Calculated properties

platinum sesquisulfide (R-3m, no. 166), pressure: 3 GPa | r2SCAN+D3(BJ) | dilatation ΔV/V -5.191 %
C22H14 (P-1), at 2 GPa | HSE06+D3 | dilatation ΔV/V -10.82 %
Ga2GeO6Si (P31m, no. 157), pressure: 12 GPa | DFT-HSE06 | dilatation ΔV/V -7.074 %
Ni2Au3CuSn6 (P-31c), at 8 GPa | DFT-r2SCAN | dilatation ΔV/V -6.282 %
yttrium tantalate (P-4m2, no. 115), pressure: 7.5 GPa | DFT-r2SCAN | dilatation ΔV/V -3.571 %
hexagonal potassium bismuthide (P63/mmc, no. 194), pressure: 4 GPa | DFT-PBEsol | dilatation ΔV/V -19.48 %
Cd2O6Sn3Zn (P4mm, no. 99), pressure: 4 GPa | rev-vdW-DF2 | dilatation ΔV/V -10.82 %
Al4Co5Cu (P4/mmm, no. 123), pressure: 2.5 GPa | DFT-r2SCAN | dilatation ΔV/V -1.521 %
Pd2AuBi4 (R-3m), at 1 GPa | DFT-r2SCAN | dilatation ΔV/V -1.130 %
C22F14 (C2/m), at 2 GPa | HSE06+D3 (remark: doubtful: two programs disagree under rVV10) | dilatation ΔV/V -10.51 %
CaFeSb2 (P4/nmm), at 2 GPa | DFT-PBEsol | dilatation ΔV/V -3.541 %
BaLaTi2O6 (P4/mmm), at 15 GPa | DFT-r2SCAN | dilatation ΔV/V -6.637 %